- ordered Ge0.125Si0.875 [Pmm2], P = 3 GPa: PBEsol lowest optical phonon frequency at Γ (imaginary shown as negative) 97.78 cm-1
- Li2NbOsN6 [R-3]: MACE-MPA-0 (machine-learned potential) lowest optical phonon frequency at Γ (imaginary shown as negative) -179.0 cm-1
- LuGa3 [Pm-3m], +1.5% uniaxial strain along [111]: PET-OMat-S (machine-learned potential) lowest optical phonon frequency at Γ (imaginary shown as negative) 80.89 cm-1
- Be2Ge [Fm-3m], (110) biaxial strain, ε = +2.25%: PBEsol lowest optical phonon frequency at Γ (imaginary shown as negative) 331.5 cm-1
- Al5As3Sb2 [R3m]: MACE-MPA-0+D3(BJ) (machine-learned potential) lowest optical phonon frequency at Γ (imaginary shown as negative) 40.41 cm-1
- Hf2ZrTiO8 [C222], (001) biaxial strain, ε = +1%: PET-MAD-S 1.6+D3(BJ) (machine-learned potential) lowest optical phonon frequency at Γ (imaginary shown as negative) 91.72 cm-1
- MnFe2NiB2 [Fmm2]: PET-OMat-S (machine-learned potential) lowest optical phonon frequency at Γ (imaginary shown as negative) 90.05 cm-1
- L12 Ag3Au [Pm-3m]: PBEsol lowest optical phonon frequency at Γ (imaginary shown as negative) 104.6 cm-1